{"compound": "CaO₇Si₂Zr", "space_group": "C2", "method": "MGGAC", "computed band gap Eg [eV]": 5.58}
{"compound": "In₃PSe₃TeZn", "space_group": "P1", "method": "PET-MAD-S 1.6 (machine-learned potential)", "bulk modulus [GPa]": 34}
{"compound": "Au₂K₂S₃Se", "space_group": "Amm2", "method": "TASK", "electron effective mass [m0]": 0.77}
{"compound": "Mg2C3", "space_group": "Pnnm", "method": "TPSS", "computed band gap Eg [eV]": 1.65}
{"compound": "AlInGaBAs4", "space_group": "Pm", "method": "AM05", "remark": "doubtful", "harmonic average of the effective mass of holes over crystal directions [m0]": 0.107}
{"compound": "Al₂Se₄Te", "space_group": "I4/m", "system": "(001) biaxial strain, ε = +2%", "method": "LDA", "computed band gap Eg [eV]": 1.36}
{"compound": "Mo₃Pt₂Ta₃", "space_group": "R32", "method": "LDA", "volume [Å^3/atom]": 15.8}
{"compound": "Cu2CdSiSe2Te2", "space_group": "Fmm2", "method": "MGGAC", "computed minimum direct band gap [eV]": 1.060}